{"formula": "InGa₄AlP₆", "sg": "No. 156", "xc": "PBEsol", "hole effective mass (harmonic mean over directions) [m_0]": 0.294, "G_VRH [GPa]": 46.77, "Hill-averaged Young's modulus [GPa]": 117.7, "C11 [GPa]": 150.5, "C12 [GPa]": 49.01}
{"formula": "GaAl₅P₃As₃", "sg": "No. 156", "xc": "r²SCAN", "hole effective mass (harmonic mean over directions) [m_0]": 0.295}
{"formula": "Cd₂SnSeS₃", "sg": "No. 8", "xc": "PBEsol", "remark": "doubtful", "hole effective mass (harmonic mean over directions) [m_0]": 0.403}
{"formula": "K2Ag2ThS4", "sg": "C2/m", "xc": "HSE06", "remark": "doubtful", "hole effective mass (harmonic mean over directions) [m_0]": 0.848}
{"formula": "SrLa₂Se₂F₄", "sg": "No. 139", "xc": "r²SCAN+D3(BJ)", "hole effective mass (harmonic mean over directions) [m_0]": 0.563}
{"formula": "Sn2Pt2S7Te", "sg": "Cm", "xc": "SCAN+rVV10", "hole effective mass (harmonic mean over directions) [m_0]": 0.413}
{"formula": "HfNb₃S₆", "sg": "No. 148", "xc": "PBEsol", "hole effective mass (harmonic mean over directions) [m_0]": 2.252, "G_VRH [GPa]": 45.73, "Hill-averaged Young's modulus [GPa]": 111.7, "C11 [GPa]": 110.8, "C12 [GPa]": 29.13}
{"formula": "CuCNSe", "sg": "No. 160", "xc": "LDA", "hole effective mass (harmonic mean over directions) [m_0]": 0.435}